Computed values

Sc2Ni9Ga (P4/mmm) was studied in hybrid DFT (HSE06) (remark: doubtful: the cells may be in different spin or electronic states, so their differences needn't come from the stated change), where its density of states within about 0.4 eV of the Fermi level equals 0.306 states/eV per atom, its spin polarisation near the Fermi level equals -37.54 % and its largest spin moment on one atom equals 0.644 μB.
CuFe5Se8 (F-43m) was studied in DFT (PBEsol) (remark: doubtful), where its density of states within about 0.4 eV of the Fermi level equals 0.717 states/eV per atom, its spin polarisation near the Fermi level equals -28.22 % and its largest spin moment on one atom equals 1.019 μB.
Within r2SCAN+D3(BJ)-ATM+SOC, Zr2WTi2C5 (R-3m) (P = 16 GPa) is found to have a density of states within about 0.4 eV of the Fermi level of 0.222 states/eV per atom.
PtNi3 (I4/mmm) (spins alternating (100) planes) was studied in DFT (r2SCAN), where its density of states within about 0.4 eV of the Fermi level equals 1.590 states/eV per atom, its largest spin moment on one atom equals 0.599 μB and its energy relative to the ferromagnetic start equals 86.86 meV per Ni atom.
Within DFT (PBEsol), NaRhAs (P2_13) is found to have a density of states within about 0.4 eV of the Fermi level of 0.596 states/eV per atom.
Mn3Al2B2 (Cmmm) (spin-paired calculation) was studied in HISS, where its density of states within about 0.4 eV of the Fermi level equals 0.294 states/eV per atom.
Within vdW-DF2, HfMo3V2N6 (P3m1) is found to have a density of states within about 0.4 eV of the Fermi level of 0.531 states/eV per atom.
PuSn2 (Cmmm) was studied in DFT-LDA, where its density of states within about 0.4 eV of the Fermi level equals 2.411 states/eV per atom and its largest spin moment on one atom equals 4.966 μB.
AgSn2Sb3 (Cm) was studied in DFT-LDA, where its density of states within about 0.4 eV of the Fermi level equals 0.271 states/eV per atom.
Within hybrid DFT (HSE06), W2NiPt (Cmcm) is found to have a density of states within about 0.4 eV of the Fermi level of 0.578 states/eV per atom.
Within DFT (r2SCAN), Sr4Ir4Ga2SiGe (I4mm) is found to have a density of states within about 0.4 eV of the Fermi level of 0.451 states/eV per atom.
Within mBEEF, Mg5Ni6Al (Immm) (at the lattice parameters of Mg5Pt6Al) is found to have a density of states within about 0.4 eV of the Fermi level of 0.460 states/eV per atom.
MnPt3Se8 (C2/m) was studied in rSCAN, where its density of states within about 0.4 eV of the Fermi level equals 0.220 states/eV per atom, its spin polarisation near the Fermi level equals 36.74 % and its largest spin moment on one atom equals 3.532 μB.
Within r2SCAN+SOC, TaTi3Si4C8 (R3m) (P = 4 GPa) is found to have a density of states within about 0.4 eV of the Fermi level of 0.162 states/eV per atom.
Pd4Mg3Al (P4/mmm) (P4/mmm order with 33% unlike pairs) was studied in DFT (r2SCAN), where its density of states within about 0.4 eV of the Fermi level equals 0.350 states/eV per atom.
Within MN12-SX, Cu9In4 (P-43m) (at 2.5 GPa) is found to have a density of states within about 0.4 eV of the Fermi level of 0.144 states/eV per atom.
Within rev-vdW-DF2, Hf3TiS4Se4 (P-3m1) is found to have a density of states within about 0.4 eV of the Fermi level of 0.194 states/eV per atom.
NiGaSe2 (Pmn2_1) was studied in DFT (r2SCAN), where its density of states within about 0.4 eV of the Fermi level equals 0.625 states/eV per atom and its energy relative to the I-42d order equals 25.19 meV/atom.
Within HISS, AlTa2W8 (C2/m) is found to have a density of states within about 0.4 eV of the Fermi level of 0.388 states/eV per atom.
Au8In2SnPbSb4 (Cmmm) was studied in AM05, where its density of states within about 0.4 eV of the Fermi level equals 0.440 states/eV per atom.
LuAu2O4 (I4_1/a) was studied in DFT (PBEsol) (remark: doubtful: the cells may be in different spin or electronic states, so their differences needn't come from the stated change), where its density of states within about 0.4 eV of the Fermi level equals 0.534 states/eV per atom.
YMn3Ga9 (C2/m) (+1.5% uniaxial strain along [001]) was studied in hybrid DFT (HSE06), where its density of states within about 0.4 eV of the Fermi level equals 0.312 states/eV per atom, its spin polarisation near the Fermi level equals -25.00 % and its largest spin moment on one atom equals 3.549 μB.
CaLa3Rh2Si2 (P1) was studied in hybrid DFT (HSE06), where its density of states within about 0.4 eV of the Fermi level equals 0.533 states/eV per atom.
LiMg3Hf4Co6 (Pm) was studied in HISS (remark: doubtful: the average over energy may be far from the value at the Fermi level itself, and can even change the other way), where its density of states within about 0.4 eV of the Fermi level equals 0.501 states/eV per atom.